Calculated properties

Task: estimate the rev-vdW-DF2 result for the band of the bend of OH bonded to In and Si (one mode per cell) at the reacting site after the step O-H* + InMe3 → O-InMe2* + CH4 on OH-terminated α-cristobalite SiO2(101) with 4.9 single Si-OH groups per nm² (computational cell 1.6 nm² in area) (remark: such values missed their lab check in r2SCAN+rVV10; the product may have lower forms).
Answer: harmonic vibrational frequency 1076 1/cm

Q: What does DD-r2SCAN give for the point defect Os_Ga in InGaZnO4 in P2/m (ordered cations, spin moment of 1 μB in the +2 charge state and 0 μB in the +1 charge state) (remark: the spin is unsure)?
A: The offset ΔQ of the potential energy curve minima for charge states +2 and +1 is 2.04 amu^½ Å and the ΔR_max between charge states +2 and +1 is 0.10 Å.